Simulation summary

RPBE//rev-vdW-DF2 gives the reaction CH$_3$NC* + O* → CH$_2$NC* + OH* on the W(110) surface (remark: not checked against measurements) a surface reaction energy ΔE, each adsorbate in its own cell of 1.44 eV.